At the r2SCAN level, SrY4O6 [Cmcm, no. 63] shows a crystal density of 5.62 g/cm^3, an energy above the convex hull of competing phases of 164 meV per atom, an energy of cohesion of 6.57 eV atom⁻¹ and a total DOS at the Fermi energy of 0.19 per eV per atom. According to r2SCAN, TiVMoN3 [R3, no. 146] has a crystal density of 7.01 g/cm^3, an energy above the convex hull of competing phases of 11 meV per atom, an energy of cohesion of 6.16 eV atom⁻¹ and a total DOS at the Fermi energy of 0.06 per eV per atom. According to r2SCAN, InAlO3 [R-3, no. 148] has a crystal density of 6.01 g/cm^3, an energy above the convex hull of competing phases of 60 meV per atom and an energy of cohesion of 5.41 eV atom⁻¹. At the r2SCAN level, NaBeN [I41/acd, no. 142] shows a crystal density of 2.36 g/cm^3, an energy above the convex hull of competing phases of -46 meV per atom and an energy of cohesion of 3.97 eV atom⁻¹. At the r2SCAN level, ScPaHf23Si7O64 [P1] shows a crystal density of 9.04 g/cm^3 and an energy above the convex hull of competing phases of 69 meV per atom. According to r2SCAN, SrZnF4 [I41/a] has a crystal density of 4.41 g/cm^3, an energy above the convex hull of competing phases of 18 meV per atom and an energy of cohesion of 4.51 eV atom⁻¹. At the r2SCAN level, ZrAl2 [P6/mmm] shows a crystal density of 4.48 g/cm^3, an energy of cohesion of 4.78 eV atom⁻¹ and a total DOS at the Fermi energy of 0.348 per eV per atom. Experimentally, ZrAl2 (P63/mmc) has a density of 4.561 g/cm³ (X-ray density). At the r2SCAN level, ZnBeGe2N4 [I-4, no. 82] shows a crystal density of 5.55 g/cm^3 and an energy above the convex hull of competing phases of 38 meV per atom. According to r2SCAN+rVV10, Ba2MgTeS2 [Pnma, no. 62] has a crystal density of 4.45 g/cm^3, an energy above the convex hull of competing phases of 54 meV per atom and an energy of cohesion of 4.52 eV atom⁻¹. At the r2SCAN level, Au2InGe3As [Pmma, no. 51] shows a crystal density of 8.35 g/cm^3, an energy of cohesion of 3.44 eV atom⁻¹ and a total DOS at the Fermi energy of 0.19 per eV per atom. According to r2SCAN, TmPt [P63/mmc, no. 194] has a crystal density of 13.53 g/cm^3, an energy above the convex hull of competing phases of 45 meV per atom and a total DOS at the Fermi energy of 0.36 per eV per atom. According to r2SCAN, FeRuIrGe [P21/m, no. 11] has a crystal density of 12.96 g/cm^3, an energy above the convex hull of competing phases of 57 meV per atom, an energy of cohesion of 5.68 eV atom⁻¹ and a total DOS at the Fermi energy of 0.34 per eV per atom.